{"compound": "TaNb2WS2O6", "space_group": "Cm", "method": "optB88-vdW", "remark": "doubtful: it includes the strain energy of another functional's geometry", "mixing enthalpy with respect to Imm2 TaNb2WS8 and Imm2 TaNb2WO8 [meV atom⁻¹]": 16.12}